First-principles data

crystal	system	functional	remark	result
amorphous InGaZnO4	O atom (bonded to 1 In, 1 Ga and 1 Zn; to 1 In, 2 Ga and 1 Zn without the defect; 2.78 Å from the defect) at an O vacancy holding one H (charge -1; as H on metal; the missing O was bonded to 3 In and 1 Ga; nearest metals In at 2.1 Å, In at 2.3 Å, Ga at 2.4 Å, In at 2.6 Å and Ga at 3.7 Å)	r²SCAN	such values missed their lab check; a learned potential made the glass; metals trap two of the electrons, and in HSE06 such forms are almost never as stable as charge +1	electric quadrupole coupling constant C_Q of the O-17 nucleus 4.35 MHz; quadrupole asymmetry parameter η 0.71
amorphous In-Ga-Zn oxide (In:Ga:Zn = 4:2:3)	O atom (bonded to 2 In and 2 Zn; 3.82 Å from the defect) at interstitial H (charge +1; as a hydroxyl; nearest metals Zn at 2.4 Å, In at 2.5 Å, Zn at 2.5 Å, In at 2.6 Å and In at 2.6 Å)	LAK on r2SCAN geometries	such values missed their lab check; a learned potential made the glass	electric quadrupole coupling constant C_Q of the O-17 nucleus 2.19 MHz
amorphous multicomponent oxide with In, Ga and Zn cations in a mole ratio of 2:1:1	O atom (bonded to 3 In and 1 Zn; 3.20 Å from the defect) at interstitial H (charge +1; as a hydroxyl; nearest metals Ga at 2.3 Å, Zn at 2.5 Å, In at 2.7 Å, Ga at 2.7 Å and Zn at 2.8 Å)	r²SCAN	such values missed their lab check; a learned potential made the glass	electric quadrupole coupling constant C_Q of the O-17 nucleus 2.30 MHz; quadrupole asymmetry parameter η 0.49